DFT results

When TiTc2Al (space group Fm-3m) is calculated with r²SCAN, the theoretical band gap is 0.0 eV. When Ba₃SrIn₄O₁₀ (space group P4₂/mmc) is calculated with HSE06, the theoretical band gap is 1.5 eV. We ran HSE06 on TlLaW₂O₈ (space group P2) and found that its theoretical band gap is 3.3 eV. We ran r²SCAN on Li₈MgNi (space group R3̄m) and found that its theoretical band gap is 0.0 eV. When Cs2NaGe3As (space group P213) is calculated with r²SCAN, the theoretical band gap is 2.0 eV.